gaseous Ni(EtCp)(OH)⁺, doublet, cation of: (ethylcyclopentadienyl)(hydroxo)nickel by ωB97X-D3(BJ) -> shortest Ni–C bond length (central atom to ligand) 2.071 Å, maximum centre-to-ligand Ni–C distance 2.160 Å, d(Ni–O) 1.693 Å, EtCp-Ni-O angle 155 degrees
gaseous Ni(CO)3(NMe3)⁻, doublet, in loosely held pieces, anion of: tricarbonyl(trimethylamine)nickel by ωB97X-D3(BJ) -> d_min(Ni–C) 1.770 Å, d(Ni–N) 4.607 Å
gaseous Ni(CO)2(NMe3)⁺, doublet, cation of: dicarbonyl(trimethylamine)nickel by ωB97X-D3(BJ) -> shortest Ni–C bond length (central atom to ligand) 1.919 Å, maximum centre-to-ligand Ni–C distance 1.939 Å, d(Ni–N) 1.994 Å, θ(C–Ni–C) 102 deg, smallest C–Ni–N bond angle 105 deg, maximum bond angle θ(C-Ni-N) 153 deg
gaseous Ni(CH2CHCH2)2 by PBE0-D3(BJ) -> shortest Ni-C distance from centre to ligand 1.957 Å, largest central-atom-to-ligand Ni-C bond distance 1.997 Å, IAO atomic charge at the Ni center 0.78 e, Q_Bader(Ni), central atom 0.54 e
gaseous NiCpH, name: (cyclopentadienyl)hydridonickel by ωB97X-D3(BJ) -> shortest Ni–C bond length (central atom to ligand) 2.159 Å, maximum centre-to-ligand Ni–C distance 2.192 Å, central atom–ligand distance d(Ni–H) 1.542 Å, Cp–Ni–H bond angle 146 deg
gaseous Ni(CO)(CNMe)⁺, doublet, cation of: carbonyl(methyl isocyanide)nickel by ωB97X-D3(BJ) -> shortest Ni–C bond length (central atom to ligand) 1.911 Å, maximum centre-to-ligand Ni–C distance 1.938 Å, θ(C–Ni–C) 180 deg
gaseous NiCp(allyl), name: (allyl)(cyclopentadienyl)nickel by ωB97X-D3(BJ) -> shortest Ni–C bond length (central atom to ligand) 1.939 Å, maximum centre-to-ligand Ni–C distance 2.182 Å, Cp-Ni-allyl angle 175 degrees
gaseous NiCp(allyl)⁺, doublet, rearranged, cation of: (allyl)(cyclopentadienyl)nickel by ωB97X-D3(BJ) -> d_min(Ni–C) 2.126 Å
gaseous NiCp(allyl)⁻, doublet, anion of: (allyl)(cyclopentadienyl)nickel by ωB97X-D3(BJ) -> shortest Ni–C bond length (central atom to ligand) 1.965 Å, maximum centre-to-ligand Ni–C distance 2.517 Å, Cp-Ni-allyl angle 169 degrees
gaseous Ni(EtCp), name: (ethylcyclopentadienyl)nickel by ωB97X-D3(BJ) -> shortest Ni–C bond length (central atom to ligand) 2.132 Å, maximum centre-to-ligand Ni–C distance 2.164 Å
gaseous Ni(vtms)(CO)2⁻, doublet, anion of: dicarbonyl(vinyltrimethylsilane)nickel by ωB97X-D3(BJ) -> shortest Ni–C bond length (central atom to ligand) 1.769 Å, maximum centre-to-ligand Ni–C distance 2.021 Å, θ(C–Ni–C) 116 deg, smallest C-Ni-vtms angle 122 degrees, largest C-Ni-vtms angle 123 degrees
gaseous Ni(CO)2(OH2)⁺, doublet, cation of: aquadicarbonylnickel by ωB97X-D3(BJ) -> shortest Ni–C bond length (central atom to ligand) 1.920 Å, maximum centre-to-ligand Ni–C distance 1.933 Å, central atom–ligand distance d(Ni–O) 1.991 Å, θ(C–Ni–C) 102 deg, smallest C–Ni–O bond angle 117 deg, maximum bond angle θ(C-Ni-O) 141 deg
gaseous Ni(EtCp)H, name: (ethylcyclopentadienyl)hydridonickel by ωB97X-D3(BJ) -> shortest Ni–C bond length (central atom to ligand) 2.163 Å, maximum centre-to-ligand Ni–C distance 2.196 Å, central atom–ligand distance d(Ni–H) 1.540 Å, EtCp-Ni-H angle 145 degrees
gaseous Ni(MeCp)H, name: hydrido(methylcyclopentadienyl)nickel by ωB97X-D3(BJ) -> shortest Ni–C bond length (central atom to ligand) 2.164 Å, maximum centre-to-ligand Ni–C distance 2.198 Å, central atom–ligand distance d(Ni–H) 1.540 Å, H-Ni-MeCp angle 145 degrees
gaseous Ni(CO)2(NH3)⁺, doublet, cation of: amminedicarbonylnickel by ωB97X-D3(BJ) -> shortest Ni–C bond length (central atom to ligand) 1.917 Å, maximum centre-to-ligand Ni–C distance 1.939 Å, d(Ni–N) 2.017 Å, θ(C–Ni–C) 101 deg, smallest C–Ni–N bond angle 108 deg, maximum bond angle θ(C-Ni-N) 151 deg